| crystal | system | method | remark | result |
|---|---|---|---|---|
| gaseous HNiPr2 | name: diisopropylamine | binary-encounter-Bethe (BEB) theory on G0W0 levels//ωB97X-D3(BJ) | not checked against measurements | electron-impact TICS at 10 eV 0.194 Å²; electron-impact TICS at 12 eV 0.527 Å²; electron-impact TICS at 15 eV 2.38 Å²; electron-impact TICS at 20 eV 6.95 Å²; electron-impact TICS at 30 eV 13.7 Å²; electron-impact TICS at 50 eV 19.3 Å² |
| gaseous WO2(NH2) | name: amidodioxotungsten | binary-encounter-Bethe (BEB) theory on G0W0 levels//ωB97X-D3(BJ) | not checked against measurements | electron-impact TICS at 10 eV 0.0587 Å²; electron-impact TICS at 12 eV 0.313 Å²; electron-impact TICS at 15 eV 1.47 Å²; electron-impact TICS at 20 eV 3.72 Å²; electron-impact TICS at 30 eV 6.87 Å²; electron-impact TICS at 50 eV 9.67 Å² |
| gaseous GaMe2(hmds) | name: (bis(trimethylsilyl)amido)dimethylgallium | binary-encounter-Bethe (BEB) theory on Hartree-Fock orbitals with an ωB97M-V threshold | not checked against measurements | electron-impact TICS at 10 eV 0.301 Å²; electron-impact TICS at 12 eV 0.989 Å²; electron-impact TICS at 15 eV 3.54 Å²; electron-impact TICS at 20 eV 11.6 Å²; electron-impact TICS at 30 eV 22.8 Å²; electron-impact TICS at 50 eV 32.0 Å² |
| gaseous RhCl2(NH2) | name: amidodichlororhodium | binary-encounter-Bethe (BEB) theory on G0W0 levels//ωB97X-D3(BJ) | not checked against measurements; a ground state's spin is unsure | electron-impact TICS at 10 eV 0.151 Å²; electron-impact TICS at 12 eV 0.851 Å²; electron-impact TICS at 15 eV 3.10 Å²; electron-impact TICS at 20 eV 6.67 Å²; electron-impact TICS at 30 eV 11.4 Å²; electron-impact TICS at 50 eV 15.1 Å² |
| gaseous TeH(vinyl) | name: hydrido(vinyl)tellurium | binary-encounter-Bethe (BEB) theory on G0W0 levels//ωB97X-D3(BJ) | not checked against measurements | electron-impact TICS at 10 eV 0.608 Å²; electron-impact TICS at 12 eV 1.50 Å²; electron-impact TICS at 15 eV 3.21 Å²; electron-impact TICS at 20 eV 5.80 Å²; electron-impact TICS at 30 eV 9.11 Å²; electron-impact TICS at 50 eV 11.2 Å² |
| gaseous SnCl2(NMe2) | name: dichloro(dimethylamido)tin | binary-encounter-Bethe (BEB) theory on G0W0 levels//ωB97X-D3(BJ) | not checked against measurements | electron-impact TICS at 10 eV 0.247 Å²; electron-impact TICS at 12 eV 1.33 Å²; electron-impact TICS at 15 eV 4.08 Å²; electron-impact TICS at 20 eV 8.69 Å²; electron-impact TICS at 30 eV 14.8 Å²; electron-impact TICS at 50 eV 19.3 Å² |
| gaseous TiCl(NH2)3 | name: triamidochlorotitanium | binary-encounter-Bethe (BEB) theory on G0W0 levels//ωB97X-D3(BJ) | not checked against measurements | electron-impact TICS at 10 eV 0.0195 Å²; electron-impact TICS at 12 eV 0.874 Å²; electron-impact TICS at 15 eV 3.05 Å²; electron-impact TICS at 20 eV 6.67 Å²; electron-impact TICS at 30 eV 11.5 Å²; electron-impact TICS at 50 eV 15.4 Å² |
| gaseous Ti(SiMe3)Cl3 | name: trichloro(trimethylsilyl)titanium | binary-encounter-Bethe (BEB) theory on G0W0 levels//ωB97X-D3(BJ) | not checked against measurements | electron-impact TICS at 10 eV 0.142 Å²; electron-impact TICS at 12 eV 0.584 Å²; electron-impact TICS at 15 eV 3.83 Å²; electron-impact TICS at 20 eV 10.6 Å²; electron-impact TICS at 30 eV 19.3 Å²; electron-impact TICS at 50 eV 25.9 Å² |
| gaseous AuO | name: gold monoxide | binary-encounter-Bethe (BEB) theory on G0W0 levels//ωB97X-D3(BJ) | not checked against measurements | electron-impact TICS at 10 eV 0.00726 Å²; electron-impact TICS at 12 eV 0.315 Å²; electron-impact TICS at 15 eV 1.40 Å²; electron-impact TICS at 20 eV 3.27 Å²; electron-impact TICS at 30 eV 5.66 Å²; electron-impact TICS at 50 eV 7.67 Å² |
| gaseous MgH(OMe) | name: hydrido(methoxo)magnesium | binary-encounter-Bethe (BEB) theory on Hartree-Fock orbitals with an ωB97M-V threshold | not checked against measurements | electron-impact TICS at 10 eV 0.0793 Å²; electron-impact TICS at 12 eV 0.720 Å²; electron-impact TICS at 15 eV 1.85 Å²; electron-impact TICS at 20 eV 3.70 Å²; electron-impact TICS at 30 eV 6.11 Å²; electron-impact TICS at 50 eV 7.86 Å² |
| gaseous CuCl(NMe3) | name: chloro(trimethylamine)copper | binary-encounter-Bethe (BEB) theory on Hartree-Fock orbitals with an ωB97M-V threshold | not checked against measurements; its ionization threshold is unsure | electron-impact TICS at 10 eV 0.161 Å²; electron-impact TICS at 12 eV 0.831 Å²; electron-impact TICS at 15 eV 2.01 Å²; electron-impact TICS at 20 eV 4.86 Å² |
| gaseous AlMe2(iPr-amd) | name: (N,N'-diisopropylacetamidinato)dimethylaluminium | binary-encounter-Bethe (BEB) theory on G0W0 levels//ωB97X-D3(BJ) | not checked against measurements | electron-impact TICS at 10 eV 0.482 Å²; electron-impact TICS at 12 eV 1.53 Å²; electron-impact TICS at 15 eV 5.29 Å²; electron-impact TICS at 20 eV 13.7 Å²; electron-impact TICS at 30 eV 25.7 Å²; electron-impact TICS at 50 eV 35.1 Å² |
| gaseous MoH2F3 | name: trifluorodihydridomolybdenum | binary-encounter-Bethe (BEB) theory on Hartree-Fock orbitals with an ωB97M-V threshold | not checked against measurements | electron-impact TICS at 10 eV 0.00811 Å²; electron-impact TICS at 12 eV 0.0882 Å²; electron-impact TICS at 15 eV 0.352 Å² |
| gaseous IrOBr | name: bromooxoiridium | binary-encounter-Bethe (BEB) theory on Hartree-Fock orbitals with an ωB97M-V threshold | not checked against measurements | electron-impact TICS at 10 eV 0.00476 Å² |
| gaseous CoCl2(tmeda) | name: dichloro(tetramethylethylenediamine)cobalt | binary-encounter-Bethe (BEB) theory on G0W0 levels//ωB97X-D3(BJ) | not checked against measurements | electron-impact TICS at 10 eV 0.206 Å²; electron-impact TICS at 12 eV 1.58 Å²; electron-impact TICS at 15 eV 4.56 Å²; electron-impact TICS at 20 eV 11.0 Å²; electron-impact TICS at 30 eV 20.9 Å²; electron-impact TICS at 50 eV 29.5 Å² |
| gaseous [CuI]2 | name: copper monoiodide dimer | binary-encounter-Bethe (BEB) theory on Hartree-Fock orbitals with an ωB97M-V threshold | not checked against measurements | electron-impact TICS at 10 eV 0.197 Å²; electron-impact TICS at 12 eV 1.54 Å² |